Computed values

| Formula | Case | Method | Remark | Log10 of the equilibrium fractional coverage by the intact molecule, ignoring reactions (250 °C) |
|---|---|---|---|---|
| bare W(110) surface | tetraisopropoxohafnium adsorbed on a full inhibitor layer of butanethiol (bound by BuSH → C4H9S* + ½ H2; 6.1 per nm²), 1.48 nm² cell, gas at 10 Pa | transition-state theory on optB88-vdW//r2SCAN+rVV10 | not checked against measurements; with estimated vibrations | -7.1 |